r2SCAN gives Li19Na9O28Si7 [P1] a theoretical density of 2.49 g/cm3, a signed distance to the hull of all other phases (positive above) of 44 meV/atom and a cohesive energy (E_coh) of 4.86 eV/atom.

HSE06 predicts that ZnBe2O3 [Imm2] has a calculated VBM–CBM gap of 5.17 eV.

HSE06+D3 predicts that Cu4S4Ti [I-42m] has a mean atomic volume of 16.7 A^3/atom.

r2SCAN+rVV10 predicts that the (1 1 1) face of RhSn [Pm-3m] has a vacuum work function of 4.70 eV.

r2SCAN gives the (11-20) face of AcGaGe [P63/mmc] a surface energy γ of 0.76 J/m².

VASP (PBE, initial state) gives the dimer configuration F-Si(O)-O-Si-H strained by +1% a ΔE_B(Si 2p) of the right atom of 0.35 eV.

r2SCAN+rVV10 gives CuTaTe2 [P21/m] a theoretical density of 9.42 g/cm3, a cohesive energy (E_coh) of 4.66 eV/atom and a DOS(E_F) of 0.296 per eV per atom.

PET-MAD, on a structure that it relaxed and DFT didn't predicts that the (1 2 1) face of HgPd4 [I4/m] has a MLIP adsorption energy E_ads of O at the MLIP-relaxed geometry of 1.37 eV, an adsorption energy E_ads of OH (structure optimized and energy computed with a machine-learning interatomic potential) of 0.43 eV and a difference in adsorption energies (O minus OH) from geometry optimisation with a machine-learned force field of 0.94 eV.

r2SCAN predicts that zinc sulphide [Pnma] has a calculated min. direct gap of 2.86 eV. Measurements on ZnS (sphalerite, F-43m) find a band gap of 3.6 eV.

r2SCAN+rVV10 predicts that the (0001) face of B6Cs2O12Pb [P-3] has an E_vac − E_VBM of 5.63 eV.

r2SCAN predicts that InPPt5 [P4/mmm] has a theoretical density of 16.88 g/cm3, a signed distance to the hull of all other phases (positive above) of -26 meV/atom, a cohesive energy (E_coh) of 5.39 eV/atom and a DOS(E_F) of 0.18 per eV per atom.

r2SCAN gives AlF9Sc2 [P-3m1] a formation energy from the elements of -4.12 eV/atom.